First-principles data

At the AM05 level, V3Te in I-42m, #121 shows a density of states within about 0.4 eV of the Fermi level of 1.065 states/eV per atom. According to AM05, Sr4N2FCl in R-3m, #166 has a mean electron effective mass of 0.34 m_e.